DFT results

At the DFT-LDA level, corundum-type diindium trioxide shows a formation energy from the elements of -1.99 eV per atom. Experiment gives it a formation enthalpy of -925.92 kJ/mol (α, 298 K).
According to DFT-LDA, PdAs2 (space group Pa-3) has a formation energy from the elements of -0.38 eV per atom.
At the PET-OMat-S (machine-learned potential) level, orthorhombic HfZr$_2$Ni$_3$Al$_3$ (space group Amm2) shows a formation energy from the elements of -0.65 eV per atom.
According to PBE+D3(BJ), monoclinic SrLa$_2$S$_2$Se$_2$ (space group Cc) has a formation energy from the elements of -2.33 eV per atom.
According to DFT-LDA, monoclinic AlGa$_7$P$_7$Sb (space group Cm) (remark: doubtful: it includes the strain energy of another functional's geometry) has a formation energy from the elements of -0.33 eV per atom.
According to r2SCAN meta-GGA, orthorhombic Mn$_3$Fe$_3$Ge$_2$ (space group Amm2) (remark: doubtful: it includes the strain energy of another functional's geometry) has a formation energy from the elements of 0.00 eV per atom.
According to DFT (PBE), tetragonal CuAgAl$_2$S$_4$ (space group I-4) has a formation energy from the elements of -0.78 eV per atom.
At the PET-OMAD-S (machine-learned potential) level, MgZnSe2 (space group R3m) shows a formation energy from the elements of -0.92 eV per atom.
At the vdW-DF2 level, a two-dimensional structure of monoclinic WMoS$_2$Te$_2$ (space group Cm) (1L) (remark: doubtful: it includes the strain energy of another functional's geometry) shows a formation energy from the elements of -0.19 eV per atom.
At the PET-OMAD-S (machine-learned potential) level, a two-dimensional structure of monoclinic TaWS$_4$ (space group Cm) (1L) (remark: doubtful: it includes the strain energy of another functional's geometry) shows a formation energy from the elements of -1.01 eV per atom.
According to MACE-MPA-0 (machine-learned potential), tetragonal LiMnAs (space group P4/nmm) (remark: not the ground state) has a formation energy from the elements of -0.34 eV per atom.
According to DFT (PBE), LiCd5Ag6Sn4 (space group Fmm2) has a formation energy from the elements of -0.02 eV per atom.